Within PBE, a neutral Mn-site vacancy (VMn) in L12 Ni3Mn (supercell size: 32 atoms) is found to have a mean outward relaxation of the nearest neighbours around the defect of -0.043 angstrom and a maximum host-atom displacement of 0.043 angstrom.
Within HSE06, ordered In0.5Al0.5N (11-20) (#156) (6.7-Å-thick slab) is found to have a CBM depth below vacuum of 4.0 eV.
Within SevenNet-l3i5+D3(BJ) (machine-learned potential), Zn2PBr (#156) is found to have a frequency of the lowest Γ-point optical mode (negative values denote imaginary frequencies) of 57.00 cm-1.
Within MACE-MPA-0 (machine-learned potential), Sn2Li5 (0001) (#166) (6.6-Å-thick slab) is found to have a surface energy γ of 0.6 J m⁻².
Within HSEsol, Ti2FeCuO6 (#146) is found to have a calculated maximum gap around the Fermi energy of 1.345 eV, a calculated gap between the highest occupied and lowest unoccupied levels of 1.345 eV and a highest spin moment of any atom of 4.002 μB.
Within PET-OMat-S+D3(BJ) (machine-learned potential), a two-dimensional structure of ordered In0.5Ga0.5S0.5Se0.5 (#156) (2 monolayers) is found to have a cleavage energy of 0.3 J m⁻².
Within PBEsol, Ga3In3P2As4 (#6) is found to have an a-axis lattice constant of 7.121 angstrom, a lattice parameter b of 4.099 angstrom and a length of lattice vector c of 10.05 angstrom.
VTiO4 (0 1 0) (#7) (4.6-Å-thick slab) was studied in PBEsol, where its total magnetic moment per atom equals 0.2 μ_B/atom.
Pb4C3Ge (11-20) (#156) (9.8-Å-thick slab) was studied in PW91, where its ionization potential equals 4.2 eV.
Within PBE, Ca6Ag6As5P (P-6) (remark: doubtful: it includes the strain energy of another functional's geometry) is found to have a formation energy from the elements of -0.8 eV per atom.
Within PET-MAD-S 1.6 (machine-learned potential), the (100) surface of Ga2AlNP2 (Imm2) (7.3 Å film) is found to have a surface energy γ of 0.9 J m⁻².
2H-silicon carbide (10-10) (film thickness: 5.3 Å, termination: H) was studied in PBEsol, where its CBM depth below vacuum equals 1.8 eV.
Within HSE06@PBE, TlKCl2 (#164) is found to have a calculated energy band gap of 4.6 eV.
Within PBEsol, the (010) surface of Zr3TiN2 (Amm2) (15.4 Å film) is found to have a density of states within about 0.2 eV of the Fermi energy of 0.766 states/eV per atom.
Within r²SCAN+rVV10, a (010) surface slab of SnBaS2 (approximately 12 Å thick, with Ca on the outermost Ba sites) is found to have a calculated minimum direct band gap of 2.143 eV.
Within PBEsol, P on the N site (PN) (site 4 of 4) in ordered W0.375Mo0.625N (#187) (x_P = 12.5%) is found to have a density of states within about 0.4 eV of the Fermi energy of 0.423 states/eV per atom.
ordered NiSi0.5Ge0.5 (0 1 0) (#26) (11.3-Å-thick slab) was studied in PBEsol, where its vacuum work function equals 4.4 eV.
Within r²SCAN, CuAgCl2 (11-20) (#156) (7.9-Å-thick slab) is found to have a CBM depth below vacuum of 3.9 eV.
Au4Mn (1 1 0) (#87) (13.6-Å-thick slab) was studied in LDA, where its calculated energy band gap equals 0.0 eV.
Within EAM (force field), the (001) surface of Pt2Ni3Cu (P2/m) (12.5 Å film) is found to have a surface energy γ of 2.6 J m⁻².
Within SevenNet-0 (machine-learned potential), In4Au (#68) is found to have a formation energy from the elements of -0.1 eV per atom.
Within LDA, a two-dimensional structure of molybdenum trioxide-II (1-layer-thick film) is found to have an ionization potential of 8.4 eV. As measured, MoO3 (Pnma) has an ionisation energy of 9.5 eV.
The (11-20) surface of HfTiC2 (R-3m) (4.7 Å film) was studied in LDA, where its surface energy γ equals 4.1 J m⁻².
Within MACE-MPA-0 (machine-learned potential), WMo2 (Fmmm) is found to have an average volume per atom of 16 A^3/atom.